triclinic SbAt₃Br₂Cl₆ (#2)
functional: r2SCAN+rVV10
Sb–Cl nearest-neighbor distance: 2.36 Å
At–Br nearest-neighbor distance: 2.61 Å
shortest At–At distance: 3.06 Å

tetragonal La₂TiIr₄Ge₃ (#115)
functional: r2SCAN
electronic density of states N(EF) with SO coupling: 0.49 per eV per atom

trigonal K₃TcO₅ (#152)
functional: r2SCAN shifted to the HSE06 gap
lowest photon energy with direct absorption coefficient α_dir ≥ 1 μm⁻¹: 3.42 eV
theoretical E_onset − Eg: 0.04 eV
lowest photon energy with direct absorption coefficient α_dir ≥ 10 μm⁻¹: 3.57 eV
direct absorption coefficient at 589 nm: 0.00 per μm
limiting efficiency of a 0.5-micrometre-thick solar cell based on the direct absorption spectrum: 1.6 %

K2CoCl4 (P21/c)
functional: r2SCAN+U+rVV10
∂Eg/∂p: -38.4 meV/GPa
theoretical slope of Eg versus the natural logarithm of volume: 0.71 eV
theoretical dE_g^dir/d ln V: 0.72 eV
d ln M/d ln V: 0.01
modulus of hydrostatic compression: 18.5 GPa